{"compound": "Sc3Ni2Ga", "space_group": "P4/mmm", "method": "PET-OMat-S (machine-learned potential)", "shear modulus (Hill average) [GPa]": 45.02, "Young's modulus (Hill average) [GPa]": 116.7, "elastic constant C11 [GPa]": 150.0, "elastic constant C12 [GPa]": 64.29, "elastic constant C13 [GPa]": 75.08, "elastic constant C33 [GPa]": 130.2}
{"compound": "TaCuGe", "space_group": "Pnma", "method": "PET-OMAD-S (machine-learned potential)", "shear modulus (Hill average) [GPa]": 63.86, "Young's modulus (Hill average) [GPa]": 169.9, "Poisson's ratio (Hill average)": 0.330, "longitudinal speed of sound in a polycrystal [km/s]": 4.546, "transverse speed of sound in a polycrystal [km/s]": 2.288, "elastic Debye temperature [K]": 314.1}